Simulation summary

beta-TeO2, electrons by HSE06 + spin-orbit coupling => thermoelectric power at room temperature and a carrier density of 1e+18 cm⁻³ -421 uV/K, thermoelectric power at room temperature and a carrier density of 1e+19 cm⁻³ -228 uV/K, thermoelectric power at room temperature and a carrier density of 1e+20 cm⁻³ -76 uV/K
Y3CuSiS7 (P63), at 300 K by r²SCAN => frequency ω at which the normalized cumulative κL reaches 50% 47 1/cm, frequency ω at which the normalized cumulative κL reaches 90% 115 1/cm
Eu(CH3ON)2(HCO2)3 (C2) by r²SCAN => N-projected mean phonon frequency 637 1/cm, H-projected mean phonon frequency 1662 1/cm, Eu-projected mean phonon frequency 131 1/cm, C-projected mean phonon frequency 899 1/cm, O-projected mean phonon frequency 459 1/cm
UPd2Si2 (I4/mmm) by GGA-PBEsol => plasma energy of the carriers of each spin 1.3 eV, density of states at the Fermi level per spin 0.50 per eV per atom, λe-ph (spin-up and spin-down carriers, each) 0.15, transport EPC parameter in each spin channel 0.18
CdGaON (Pca2_1), holes by r²SCAN + spin-orbit coupling (remark: The undoped crystal's own electrons and holes change the coefficient by 10 μV/K or more up to 10¹⁸ per cm³ at 900 K, and the second set's often at heavier doping and lower temperature too. Those values hang on the gap, and on giving electrons and holes the same relaxation time. r2SCAN usually makes a gap too narrow. HSE06 gives these bands a gap of 1.64 eV) => thermoelectric power at 900 K and a carrier density of 1e+18 cm⁻³ 244 uV/K, thermoelectric power at 900 K and a carrier density of 1e+19 cm⁻³ 540 uV/K, thermoelectric power at 900 K and a carrier density of 1e+20 cm⁻³ 351 uV/K, thermoelectric power at 900 K and a carrier density of 1e+21 cm⁻³ 161 uV/K
Engel's salt (KMgH9C2O10), holes by r²SCAN + spin-orbit coupling (remark: The holes are so heavy that they may hop rather than move in bands, which the calculation assumes) => thermoelectric power at room temperature and a carrier density of 1e+18 cm⁻³ 797 uV/K, thermoelectric power at room temperature and a carrier density of 1e+19 cm⁻³ 598 uV/K, thermoelectric power at room temperature and a carrier density of 1e+20 cm⁻³ 400 uV/K, thermoelectric power at room temperature and a carrier density of 1e+21 cm⁻³ 196 uV/K
CdZnTeSe (Cc) by r²SCAN + spin-orbit coupling => S (undoped, τ ∝ 1/DOS, 600 K) -992 uV/K, S (undoped, τ ∝ 1/DOS, 900 K) -663 uV/K
Sn3TeSeS (P2_1/m) by r²SCAN + spin-orbit coupling (remark: The undoped crystal's own electrons and holes change the coefficient by 10 μV/K or more up to 10¹⁹ per cm³ at 600 K and up to 10¹⁹ at 900 K, and the second set's often at heavier doping and lower temperature too. Those values, of which some even have their sign reversed, hang on the gap, and on giving electrons and holes the same relaxation time. r2SCAN usually makes a gap too narrow. HSE06 gives these bands a gap of 0.54 eV) => Seebeck coefficient α at room temperature without doping -114 uV/K, Seebeck coefficient α at 600 K without doping -129 uV/K, Seebeck coefficient α at 900 K without doping -126 uV/K